Calculated properties

Calculations on ScCu2Zn10 (Fmmm) with DFT-r2SCAN yield a volume-normalized absorption cross section of a small nanosphere in water (400–700 nm) of 12 μm²/μm³ and a volume-normalized absorption cross section of a small nanosphere in water (700–1350 nm) of 4.0 μm²/μm³.
Calculations on Ti4MnRh5 (P4/mmm) with DFT-r2SCAN yield a volume-normalized absorption cross section of a small nanosphere in water (400–700 nm) of 9.8 μm²/μm³ and a volume-normalized absorption cross section of a small nanosphere in water (700–1350 nm) of 6.2 μm²/μm³.
Calculations on Sr6Rh2Ag (P-31m) with DFT-r2SCAN yield a volume-normalized absorption cross section of a small nanosphere in water (400–700 nm) of 40 μm²/μm³ and a volume-normalized absorption cross section of a small nanosphere in water (700–1350 nm) of 8.4 μm²/μm³.
Calculations on CaMg9Zn3 (C2/m) with DFT-r2SCAN yield a volume-normalized absorption cross section of a small nanosphere in water (400–700 nm) of 9.0 μm²/μm³ and a volume-normalized absorption cross section of a small nanosphere in water (700–1350 nm) of 2.2 μm²/μm³.
Calculations on Ni9Ge2As (P4/mmm) with DFT-r2SCAN yield a volume-normalized absorption cross section of a small nanosphere in water (400–700 nm) of 17 μm²/μm³ and a volume-normalized absorption cross section of a small nanosphere in water (700–1350 nm) of 2.1 μm²/μm³.
Calculations on SmPtSi (I41md) with DFT-r2SCAN yield a volume-normalized absorption cross section of a small nanosphere in water (400–700 nm) of 26 μm²/μm³ and a volume-normalized absorption cross section of a small nanosphere in water (700–1350 nm) of 6.5 μm²/μm³.
Calculations on SrPdSn (Pnma) with DFT-r2SCAN yield a volume-normalized absorption cross section of a small nanosphere in water (400–700 nm) of 23 μm²/μm³ and a volume-normalized absorption cross section of a small nanosphere in water (700–1350 nm) of 7.2 μm²/μm³.
Calculations on Mg4Pd15Te (P4/mmm) with DFT-r2SCAN yield a volume-normalized absorption cross section of a small nanosphere in water (400–700 nm) of 16 μm²/μm³ and a volume-normalized absorption cross section of a small nanosphere in water (700–1350 nm) of 5.0 μm²/μm³.
With DFT-r2SCAN, we obtain for Y4ZrAl5 (P4/mmm) a volume-normalized absorption cross section of a small nanosphere in water (400–700 nm) of 13 μm²/μm³ and a volume-normalized absorption cross section of a small nanosphere in water (700–1350 nm) of 3.3 μm²/μm³.
Calculations on CaIrInSn (Cmc21) with DFT-r2SCAN yield a volume-normalized absorption cross section of a small nanosphere in water (400–700 nm) of 19 μm²/μm³ and a volume-normalized absorption cross section of a small nanosphere in water (700–1350 nm) of 6.4 μm²/μm³.
Calculations on Sc4TaIr5 (P4/mmm) with DFT-r2SCAN yield a volume-normalized absorption cross section of a small nanosphere in water (400–700 nm) of 19 μm²/μm³ and a volume-normalized absorption cross section of a small nanosphere in water (700–1350 nm) of 4.5 μm²/μm³.
With r2SCAN+U, we obtain for BaNbV2O8 (P-3m1) a volume-normalized absorption cross section of a small nanosphere in water (400–700 nm) of 1.4 μm²/μm³ and a volume-normalized absorption cross section of a small nanosphere in water (700–1350 nm) of 10 μm²/μm³.
Calculations on Sc11Pt4Al9 (Cmmm) with DFT-r2SCAN yield a volume-normalized absorption cross section of a small nanosphere in water (400–700 nm) of 15 μm²/μm³ and a volume-normalized absorption cross section of a small nanosphere in water (700–1350 nm) of 5.3 μm²/μm³.
Calculations on Zr6C2NS3 (C2/m) with DFT-r2SCAN yield a volume-normalized absorption cross section of a small nanosphere in water (400–700 nm) of 22 μm²/μm³ and a volume-normalized absorption cross section of a small nanosphere in water (700–1350 nm) of 5.0 μm²/μm³.
Calculations on SrMg4AgIn2 (R-3m) with DFT-r2SCAN yield a volume-normalized absorption cross section of a small nanosphere in water (400–700 nm) of 9.1 μm²/μm³ and a volume-normalized absorption cross section of a small nanosphere in water (700–1350 nm) of 3.2 μm²/μm³.
Calculations on La5Sn2OSe (P4/mmm) with r2SCAN+rVV10 yield a volume-normalized absorption cross section of a small nanosphere in water (400–700 nm) of 20 μm²/μm³ and a volume-normalized absorption cross section of a small nanosphere in water (700–1350 nm) of 8.4 μm²/μm³.
Calculations on Y2Ir2Ga (C2/c) with DFT-r2SCAN yield a volume-normalized absorption cross section of a small nanosphere in water (400–700 nm) of 15 μm²/μm³ and a volume-normalized absorption cross section of a small nanosphere in water (700–1350 nm) of 5.5 μm²/μm³.
Calculations on ZrNb4Mn5 (P4/mmm) with DFT-r2SCAN yield a volume-normalized absorption cross section of a small nanosphere in water (400–700 nm) of 9.6 μm²/μm³ and a volume-normalized absorption cross section of a small nanosphere in water (700–1350 nm) of 3.5 μm²/μm³.
With DFT-r2SCAN, we obtain for RhPt (Pmmn) a volume-normalized absorption cross section of a small nanosphere in water (400–700 nm) of 7.8 μm²/μm³ and a volume-normalized absorption cross section of a small nanosphere in water (700–1350 nm) of 1.5 μm²/μm³.
With DFT-r2SCAN, we obtain for IrPdGa2 (P4/mmm) a volume-normalized absorption cross section of a small nanosphere in water (400–700 nm) of 17 μm²/μm³ and a volume-normalized absorption cross section of a small nanosphere in water (700–1350 nm) of 7.7 μm²/μm³.
With DFT-r2SCAN, we obtain for Rh2AuIn (P4/mmm) a volume-normalized absorption cross section of a small nanosphere in water (400–700 nm) of 17 μm²/μm³ and a volume-normalized absorption cross section of a small nanosphere in water (700–1350 nm) of 4.9 μm²/μm³.
With DFT-r2SCAN, we obtain for Pd2PtBi (Pmma) a volume-normalized absorption cross section of a small nanosphere in water (400–700 nm) of 14 μm²/μm³ and a volume-normalized absorption cross section of a small nanosphere in water (700–1350 nm) of 3.5 μm²/μm³.
With DFT-r2SCAN, we obtain for La2NiGa6 (Fm-3m) a volume-normalized absorption cross section of a small nanosphere in water (400–700 nm) of 12 μm²/μm³ and a volume-normalized absorption cross section of a small nanosphere in water (700–1350 nm) of 4.2 μm²/μm³.
Calculations on VMnRh2 (P4/mmm) with DFT-r2SCAN yield a volume-normalized absorption cross section of a small nanosphere in water (400–700 nm) of 8.3 μm²/μm³ and a volume-normalized absorption cross section of a small nanosphere in water (700–1350 nm) of 3.6 μm²/μm³.